Simulation summary

Q: What does rMS-RPBEl give for the (110) Ta2Ru3 surface [I4/mmm] (slab thickness = 8.9 Å)?
A: The computed band gap is 0.0 eV.

Task: estimate the vdW-DF-cx result for the (010) surface of CdZnSSe [Pm] (14.1 Å film).
Answer: conduction band minimum below the vacuum level 4.0 eV

Q: What does r2SCAN give for a free-standing 2D crystal of SiBiTe3?
A: The computed largest spacing between adjacent energy levels near the Fermi level is 1.686 eV and the computed HOMO-LUMO gap is 1.686 eV.

Q: What does rMS-RPBEl give for GeSeTe [P3m1]?
A: The DOS within ~0.2 eV of E_F is 0.540 states/eV per atom and the mean Fermi velocity ⟨v_F⟩ is 5.641 10⁵ m/s.

Task: estimate the r2SCAN result for the (11-20) Ta2NbWC2 surface [P3m1] (slab thickness = 4.6 Å).
Answer: DOS within ~0.2 eV of E_F 0.714 states/eV per atom

Task: estimate the HISS result for the (010) strontium orthogermanate surface [Fddd] (slab thickness = 7.8 Å).
Answer: ionization potential (IP) 7.0 eV

Q: What does rev-vdW-DF2 give for ScHCl [R-3m]?
A: The DOS within ~0.4 eV of E_F is 0.257 states/eV per atom.

Q: What does PBEsol give for a neutral Se interstitial in Cd4Se3Te [Amm2] (32-atom cell, chemical potentials of the pure elements)?
A: The defect formation enthalpy ΔH_f is 1.2 eV.

Task: estimate the r2SCAN result for the (010) InGaAlSb3 surface [Amm2] (slab thickness = 8.7 Å).
Answer: DOS within ~0.2 eV of E_F 0.291 states/eV per atom

Task: estimate the r2SCAN result for Fe substituting for Al (next to 4 P) in In3Al2NP4 [Cm] (1 in 6).
Answer: lattice parameter a 6.787 Å, length of lattice vector b 3.917 Å, lattice parameter c 16.16 Å, avg. dopant–NN distance (4 neighbors) 2.346 Å and per-atom volume change ΔV/V_0 -0.263 %

Q: What does PBEsol give for a thin film exposing the (110) face of nickel selenide (thickness ~9 Å, S replacing the outermost Se atoms)?
A: The mean distance to the closest neighbouring atom is 2.165 Å, the thickness excluding van der Waals radii is 8.058 Å and the nearest-neighbour distance from a substitution site to the rest of the slab is 2.081 Å.

Task: estimate the PBEsol result for the (001) RuAsTe surface [P2_1/c] (slab thickness = 8.8 Å).
Answer: work function φ 4.6 eV